AsGaIn2P2 (space group I-4m2)
functional: GFN1-xTB (tight binding)
bulk modulus K: 66 GPa

periclase (MgO)
functional: DFT-PBE
bulk modulus K: 152 GPa
experimental value: bulk modulus 167 GPa (300 K)